{"formula": "Y4Zr3O12 (yttrium zirconium oxide)", "sg": "P-1", "case": "(111) surface plane", "xc": "r²SCAN", "E_vac − E_VBM [eV]": 6.3}
{"formula": "AlGe2As", "sg": "Pmn21", "case": "(010) surface", "xc": "r²SCAN", "E_vac − E_VBM [eV]": 4.7}
{"formula": "TlAlGe2O6", "sg": "I4_1/a", "case": "(110) surface plane", "xc": "r²SCAN", "E_vac − E_VBM [eV]": 6.1}
{"formula": "YSb3Se6", "sg": "Pmn2_1", "case": "(010) surface plane", "xc": "r²SCAN", "E_vac − E_VBM [eV]": 5.4}
{"formula": "Pb3Te2Se", "sg": "P-3m1", "case": "(01-12) surface plane", "xc": "r²SCAN+rVV10", "E_vac − E_VBM [eV]": 4.7}
{"formula": "Hf3Be2C4", "sg": "C2/c", "case": "(100) surface", "xc": "r²SCAN", "E_vac − E_VBM [eV]": 4.2}
{"formula": "Sb2TeS2", "sg": "R-3m", "case": "(0001) surface", "xc": "r²SCAN+rVV10", "E_vac − E_VBM [eV]": 6.0}
{"formula": "BaTiTeO6", "sg": "Pmc2_1", "case": "(010) surface plane", "xc": "r²SCAN+rVV10", "E_vac − E_VBM [eV]": 6.4}
{"formula": "Bi3NbO7 (bismuth niobium oxide)", "sg": "P-1", "case": "(110) surface plane", "xc": "r²SCAN", "E_vac − E_VBM [eV]": 4.9}
{"formula": "BaSr7Ga4Nb4O24", "sg": "P3m1", "case": "(11-20) surface plane", "xc": "r²SCAN", "E_vac − E_VBM [eV]": 6.3}
{"formula": "Ag3TaS4 (silver tantalum sulfide)", "sg": "Pnma", "case": "(100) surface plane", "xc": "r²SCAN+rVV10", "E_vac − E_VBM [eV]": 6.0}
{"formula": "C5H8ON2F4", "sg": "C2/c", "case": "(111) surface plane", "xc": "r²SCAN+rVV10", "E_vac − E_VBM [eV]": 6.2}
{"formula": "1T-HfS2", "case": "(0001) surface plane", "xc": "r²SCAN+rVV10", "E_vac − E_VBM [eV]": 6.7}
{"formula": "ordered W0.5Mo0.5I2", "sg": "Cmc2_1", "case": "(100) surface plane", "xc": "r²SCAN", "E_vac − E_VBM [eV]": 6.2}
{"formula": "NiF2 (nickel fluoride)", "sg": "Pbcn", "case": "(110) surface plane", "xc": "r²SCAN", "E_vac − E_VBM [eV]": 7.2}
{"formula": "HgAsP", "sg": "P4_12_12", "case": "(001) surface plane", "xc": "r²SCAN", "E_vac − E_VBM [eV]": 4.8}
{"formula": "Ag3NOF8", "sg": "P4/n", "case": "(001) surface plane", "xc": "r²SCAN+rVV10", "E_vac − E_VBM [eV]": 6.4}
{"formula": "NF3", "sg": "Pnma", "case": "(101) surface plane", "xc": "r²SCAN+rVV10", "E_vac − E_VBM [eV]": 8.8}
{"formula": "K2ReN3", "sg": "Cmcm", "case": "(100) surface", "xc": "r²SCAN+rVV10", "E_vac − E_VBM [eV]": 2.7}
{"formula": "MgNiO3 (magnesium nickel oxide)", "sg": "R-3", "case": "(0001) surface plane, without spin polarization", "xc": "r²SCAN+rVV10", "E_vac − E_VBM [eV]": 7.6}
{"formula": "CsDy3Se5 (cesium dysprosium selenide)", "sg": "Pnma", "case": "(101) surface plane", "xc": "r²SCAN+rVV10", "remark": "4f levels left out", "E_vac − E_VBM [eV]": 4.0}
{"formula": "CuNbO3 (copper niobium oxide)", "sg": "R-3c", "case": "(10-11) surface plane", "xc": "r²SCAN", "E_vac − E_VBM [eV]": 5.5}
{"formula": "LuCuZn2Te4 (lutetium copper zinc telluride)", "sg": "R3m", "case": "(11-20) surface plane", "xc": "r²SCAN+rVV10", "E_vac − E_VBM [eV]": 5.0}
{"formula": "Ba2LuTaS6", "sg": "P21/c", "case": "(010) surface", "xc": "r²SCAN", "E_vac − E_VBM [eV]": 6.0}
{"formula": "ordered RbBr0.5Cl2.5", "sg": "Pmn2_1", "case": "(100) surface plane", "xc": "r²SCAN+rVV10", "E_vac − E_VBM [eV]": 6.7}
{"formula": "Al2BiSb", "sg": "I-42d", "case": "(110) surface", "xc": "r²SCAN+rVV10", "E_vac − E_VBM [eV]": 4.8}
{"formula": "intermetallic CsPbBi", "sg": "C222_1", "case": "(010) surface plane", "xc": "r²SCAN", "E_vac − E_VBM [eV]": 3.2}
{"formula": "Pb2Ni3O8 (lead nickel oxide)", "sg": "C2/m", "case": "(110) surface plane, without spin polarization", "xc": "r²SCAN+U", "E_vac − E_VBM [eV]": 5.1}
{"formula": "ZrSnO3 (zirconium tin oxide)", "sg": "R-3", "case": "(0001) surface plane", "xc": "r²SCAN", "E_vac − E_VBM [eV]": 5.4}
{"formula": "AgPtRhO4 (silver platinum rhodium oxide)", "sg": "Imma", "case": "(110) surface plane", "xc": "r²SCAN", "E_vac − E_VBM [eV]": 5.2}
{"formula": "Ag3AsSe4", "sg": "Pmn2_1", "case": "(010) surface plane", "xc": "r²SCAN+rVV10", "E_vac − E_VBM [eV]": 5.3}
{"formula": "K3LiCuSiAs3", "sg": "P2_1/m", "case": "(001) surface plane", "xc": "r²SCAN+rVV10", "E_vac − E_VBM [eV]": 3.3}